According to DFT-LDA, potassium replacing calcium in monoclinic CaGe2O5 (1 in every 4 substituted) (remark: doubtful: it includes the strain energy of another functional's geometry) has an energy of substitution of 5.59 eV. According to DFT (r2SCAN), copper replacing platinum (site 1 of 4) in CoPt7Ni6 (No. 12) (1 in every 21 substituted) has an energy of substitution of 0.28 eV. At the DFT (PBEsol) level, aluminum replacing silicon (site 1 of 2) in ordered Sn0.25Si0.25Ge0.5 (No. 115) (1 in every 8 substituted) shows an energy of substitution of 0.19 eV. According to hybrid DFT (HSE06), Ga substituting for Se in Ag2SeO3 (P21/c) (1 in 8) has an energy of substitution of 0.22 eV. At the DFT-LDA level, antimony replacing silicon (4-fold site) in Mo2CoNiSi2 (No. 160) (1 in every 8 substituted) (remark: doubtful: it includes the strain energy of another functional's geometry) shows an energy of substitution of 0.99 eV. At the r²SCAN+rVV10 level, Sn substituting for Ga (site 2 of 8) in Ga8Se5S3 (P3m1) (1 in 24) (remark: doubtful: it includes the strain energy of another functional's geometry) shows an energy of substitution of 1.82 eV. According to DFT (PBEsol), nitrogen replacing oxygen (site 1 of 8) in ordered Hf0.5Ti0.5NbO4 (No. 6) (1 in every 16 substituted) has an energy of substitution of 2.25 eV. At the DFT (r2SCAN) level, antimony replacing silicon (site 4 of 5) in Ta3Si5C8 (No. 6) (1 in every 10 substituted) shows an energy of substitution of 2.03 eV. At the SevenNet-0 (machine-learned potential) level, silver replacing niobium in fergusonite LuNbO4 (No. 15) (1 in every 4 substituted) shows an energy of substitution of 11.90 eV. According to PET-OMat-S (machine-learned potential), beryllium on a lattice site in Ni (No. 225) (1 in every 27 substituted) has an energy of substitution of -0.70 eV. According to vdW-DF-cx, arsenic replacing tellurium (site 7 of 7) in MgHg6Te7 (No. 8) (1 in every 21 substituted) (remark: doubtful: it includes the strain energy of another functional's geometry) has an energy of substitution of 0.86 eV. At the DFT (r2SCAN) level, antimony replacing germanium in Fe6BGe2 (No. 189) (1 in every 6 substituted) shows an energy of substitution of 1.35 eV.